We ran DFT-r2SCAN on Ti2CoTe4 (space group C2/m, #12) and found that its ⟨dNN⟩ (Co site, 6-fold coordination) is 2.628 Å.
When CoPd2ZrSi4 (space group Pm, #6) is calculated with DFT-r2SCAN, the ⟨dNN⟩ (Co site, 6-fold coordination) is 2.270 Å.
When MoCoSe4 (space group P2/c, #13) is calculated with DFT-PBEsol, the ⟨dNN⟩ (Co site, 6-fold coordination) is 2.346 Å.